DFT results

compound & space group & theory & remark & volume [Å3/atom] \\
\hline
monoclinic KSn₂Se₄ (potassium tin selenide) & Cm & HSE06 hybrid DFT & - & 34.1 \\
tetragonal ordered BaSe₀.₇₅Te₀.₂₅ & I4/mmm & HSE06 hybrid DFT & - & 38.3 \\
tetragonal YAgO (yttrium silver oxide) & P4/nmm & r2SCAN meta-GGA & - & 18.4 \\
monoclinic CsZnBr₃ (cesium zinc bromide) & C2/m & DFT (PBEsol) & - & 35.0 \\
Sr2Ag2Zn & C2/m & HSE06 hybrid DFT & - & 28.2 \\
Pt3Sn4 & C2/m & DFT (PBEsol) & - & 20.5 \\
tetragonal ordered MgZn₀.₅Cd₀.₅LaIn & P4̄m2 & r²SCAN+D3(BJ)+SOC & - & 24.7 \\
orthorhombic intermetallic CoNi₂Cu₄ & Immm & DFT (PBEsol) & - & 10.9 \\
tetragonal intermetallic Nb₃VCr₂Co₂ & I4mm & r²SCAN+rVV10 & doubtful: a missing or small moment may come from starting with too little spin, or none & 13.6 \\
monoclinic ordered Cd₀.₂₅Zn₀.₂₅Hg₀.₅Se₀.₇₅Te₀.₂₅ & Cm & HSE06 hybrid DFT & - & 29.1 \\
PrCu9Cd2 & P4/mbm & PET-OMat-S (machine-learned potential) & - & 15.1 \\
orthorhombic Cd₂ZnSSe₂ & Cmc2₁ & SevenNet-0 (machine-learned potential) & - & 26.4 \\
triclinic intermetallic ZrZn₂Al₅ & P1̄ & DFT (PBEsol) & - & 16.6 \\
tetragonal intermetallic Ca₂LaY & P4mm & DFT (PBEsol) & - & 36.3 \\
tetragonal Al₂GeTe & I4̄2d & DFT (PBEsol) & - & 26.6 \\
monoclinic intermetallic CoNi₂Al₄ & C2/m & r2SCAN meta-GGA & - & 12.2 \\